Computed values

When Cs<sub>2</sub>LiRhCl<sub>6</sub> in P-3m1, no. 164 is calculated with PET-OMAD-S (machine-learned potential), the atomic volume is 26.3 Å3/atom.
When MgCdSe<sub>2</sub> in P-4m2, no. 115 is calculated with PBEsol, the atomic volume is 27.2 Å3/atom.
When Cs2SrCdCl6 in Fm-3m is calculated with PBEsol+D3, the ΔE<sub>f</sub> is -2.24 eV/atom.
When W<sub>2</sub>GeSi<sub>3</sub> in P4mm, no. 99 is calculated with LDA, the density of states N(E) averaged over approximately E<sub>F</sub> ± 0.2 eV is 0.114 states/eV per atom.
When Y<sub>3</sub>FeZn<sub>2</sub> in P4/mmm, no. 123 is calculated with PBEsol, the atomic volume is 20.7 Å3/atom.
We ran LDA on TiAuIn in P63/mmc and found that its ΔE<sub>f</sub> is -0.32 eV/atom.
We ran PET-OMAD-S (machine-learned potential) on orthorhombic Ta<sub>3</sub>N<sub>5</sub> ((010)-plane biaxial strain: +2.25%) and found that its strain energy is 16.66 meV atom⁻¹ and its mean in-plane stress σ<sub>∥</sub> (positive = tensile) is 9.172 GPa.
When Co<sub>3</sub>Nb<sub>2</sub>O<sub>8</sub> in P-1, no. 2 is calculated with HSE12s, the maximum local spin moment is 2.744 μB.